First-principles data

r2SCAN with HSE06 band edges predicts that YS on AlGaN2(000-1) (remark: this method failed its lab check) has a Schottky barrier Φn of 1.06 eV and a Schottky barrier Φp of 3.13 eV.

r2SCAN+rVV10 with HSE06 band edges gives ZrB12(110) on a Te(10-10) substrate (remark: this method failed a lab check: a barrier's change between two metals on one substrate) a Schottky barrier Φn of 0.31 eV and a Schottky barrier Φp of 0.10 eV.

r2SCAN+rVV10 predicts that Ba3MgNb2O9(10-12)/AgCoO2(10-10) has a work of separation of 1.32 J/m², a minimum atom–atom distance between film and substrate of 1.94 Å and an interfacial dipole energy of -0.80 eV.

r2SCAN+rVV10 predicts that La2SiO5(100)/t-HfO2(001) has a work of separation of 1.36 J/m², a minimum atom–atom distance between film and substrate of 2.09 Å and an interfacial dipole energy of -1.87 eV.

DFT-r2SCAN predicts that the Al2O3/crystalline Pt3W interface, interfacial oxygen 4.5 nm⁻² (remark: a learned potential made the glass) has a work function of the metal surface exposed by separating the interface of 6.121 eV and an unrelaxed work of adhesion of 2.319 J/m².

r2SCAN+rVV10 with HSE06 band edges predicts that NbTe4(110) on a CuAlTe2(103) substrate (remark: this method failed a lab check: a barrier's change between two metals on one substrate) has a Schottky barrier Φn of 1.61 eV and a Schottky barrier Φp of 0.50 eV.

r2SCAN+rVV10 predicts that YPt2(110)/ZnSiN2(010) has a minimum atom–atom distance between film and substrate of 2.16 Å and an interfacial dipole energy of -0.73 eV.

DFT-r2SCAN predicts that the Al2O3/AuMo interface (remark: a learned potential made the glass) has a work function of the metal surface exposed by separating the interface of 4.574 eV and an unrelaxed work of adhesion of 0.703 J/m².

r2SCAN+rVV10 with HSE06 band edges predicts that Pb(111) on Y2Si2O7(110) (thortveitite structure) has a Schottky barrier Φn of 2.51 eV.

r2SCAN+rVV10 gives SrBi2Ta2O9(100)/ZnAl2Se4(100) a work of separation of 1.08 J/m², a minimum atom–atom distance between film and substrate of 1.81 Å and an interfacial dipole energy of -0.92 eV.

r2SCAN+rVV10 predicts that ZrN(100)/CaO2(001) (remark: this method failed a lab check: work of separation) has a work of separation of 5.56 J/m².

DFT-r2SCAN predicts that Gd3Si5 in contact with ZnTe(110) has a γ_int of -0.32 J/m².

r2SCAN+rVV10 with HSE06 band edges predicts that single-layer MoTe2 supported on Pd(100) (remark: this method failed a lab check: a barrier's change between two contacts, against spectra) has a Schottky barrier Φn of 0.839 eV and a Schottky barrier Φp of 0.536 eV.

r2SCAN+rVV10 gives Co(0001) on SnO(001) (remark: this method failed its lab check) a work of separation of 1.53 J/m², a work of adhesion (limited to the metal's work of cohesion) of 1.53 J/m² and a contact angle θ of 114 degrees.

r2SCAN+rVV10 predicts that YAg(110)/Sr2B2O5(101) (remark: this method failed a lab check: work of separation) has a work of separation of 1.10 J/m².

DFT-r2SCAN gives Ga in place of Si at the interface of Sc3Si5(11-20) on Si(001) (1.12×10¹⁴ per cm²) (remark: a lone dopant may differ; an idealized interface; this method failed its lab check) an electron injection barrier at the contact of 0.16 eV and a Schottky barrier height to p-type material, φBp of 0.61 eV.

DFT-r2SCAN predicts that HfH2 on 3C-SiC(001) has a γ_int of 1.53 J/m².

r2SCAN+rVV10 with HSE06 band edges predicts that the SrBi2O4(100)/LiAlSi(110) interface has a VBO (SrBi2O4 relative to LiAlSi) of -3.01 eV and a CBO (SrBi2O4 relative to LiAlSi) of 0.06 eV.

r2SCAN+rVV10 with HSE06 band edges predicts that the Bi2O2Se(101)/ZnCl2(010) interface has a VBO (Bi2O2Se relative to ZnCl2) of 1.78 eV.

DFT-r2SCAN predicts that largely disordered Ni3Hf on amorphous HfO2 with 7 O/nm² between them (remark: a learned potential made the glass; this method failed its lab check) has an effective work function (EWF) of 4.279 eV.

DFT-r2SCAN predicts that the HfSiO4/crystalline Mo3TaN4 interface, interfacial oxygen 4.5 nm⁻² (remark: a learned potential made the glass; this method failed its lab check) has an effective work function (EWF) of 5.120 eV.

r2SCAN+rVV10 with HSE06 band edges gives Pnma SrY2O4(001) on Fm-3m SrSe(100) a VBO (SrY2O4 relative to SrSe) of -1.70 eV and a CBO (SrY2O4 relative to SrSe) of 0.66 eV.

r2SCAN with HSE06 band edges predicts that the Al2O3/crystalline TiAlN2 interface, interfacial oxygen 2 nm⁻² (remark: a learned potential made the glass; doubtful) has a Schottky barrier Φp of 4.391 eV.

a dielectric-dependent hybrid + spin-orbit coupling predicts that KTaO3/Ba0.5Ca0.5HfO3 on Ba0.5Ca0.5HfO3(001) (remark: this method failed a lab check: barrier for electrons) has a CBO (Ba0.5Ca0.5HfO3 relative to KTaO3) of 2.032 eV.